Computed values

compound  space group  case  theory  remark  result  observed
Ba3SiO5 (tribarium silicate)  P-43m  Bi_Si, substituted fraction x = 1/4  DFT (r2SCAN)  -  substitutional energy 8.19 eV  -
Co4 Ir1 Rh2  C2/m  -  DFT (LDA)  doubtful: it includes the strain energy of another functional's geometry  enthalpy of formation 0.08 eV/atom  -
Ir1 Nb3 Pt2(101) surface  P4/mmm  thickness t = 8.2 Å  hybrid DFT (HSE06)  -  theoretical band gap 0.00 eV  -
stannite copper cadmium germanium selenide  -  -  B1WC  doubtful  theoretical widest band gap in the vicinity of the Fermi level 0.711 eV  band gap 1.29 eV (stannite, 300 K, indirect)
Co1 Ni1 Pt2 Zr4  Pm  -  DFT (r2SCAN)  -  enthalpy of formation -0.76 eV/atom  -
LaIrAl3  I4mm  (100) surface, 8.6 Å film  vdW-DF-C09  doubtful: it includes the strain energy of another functional's geometry  surface formation energy 1.65 J m⁻²  -
Cu1 P1 Se1  Pnma  Zn_Cu, substituted fraction x = 1/8  DFT (LDA)  -  DOS near EF (about ±0.4 eV) 0.202 states/eV per atom  -
Al3 Ga1 In4 N8  Cm  neutral Ga_Al (site 1 of 3), supercell size: 32 atoms  TASK  -  theoretical widest band gap in the vicinity of the Fermi level 1.742 eV; theoretical gap between the highest occupied and lowest unoccupied levels 1.742 eV  -
BiMnO3 (bismuth manganite)  Pnma  (001) surface, thickness t = 8.1 Å  PET-OMat-S (machine-learned potential)  -  surface formation energy 0.66 J m⁻²  -
Sc2Hf2N3  C2/m  (001) surface, 10.8 Å film  DFT (r2SCAN)  -  DOS near EF (about ±0.2 eV) 0.386 states/eV per atom  -
Ni3 Y2(110) surface  Cmce  thickness t = 8.8 Å  MS0  -  WF 3.29 eV  -
Bi1 Ru1 Sc2(110) surface  P4/mmm  thickness t = 9.2 Å  DFT-PBEsol  -  theoretical band gap 0.00 eV  -
Cr2 O7 Si2  C2/m  Sn_Cr, substituted fraction x = 1/6  PBEsol+DMFT  not the ground state  largest lasting magnetic moment of any d shell in the paramagnetic regime 2.954 μ_B; largest instantaneous d-electron local moment 3.077 μ_B  -
Ca3Sn  P63/mmc  neutral Sn interstitial, 24-atom cell, Sn-rich  PET-OMat-S (machine-learned potential)  -  defect formation energy -0.40 eV  -
Ba1 Bi2 O6  Fddd  -  HSEsol  -  theoretical band gap 2.56 eV  Ba1 Bi2 O6 (PbSb2O6 type, P-31m): band gap 1.93 eV
RbSr2TaO5  Immm  (010) surface, 12.5 Å film  hybrid DFT (HSE06)  -  theoretical band gap 3.09 eV  -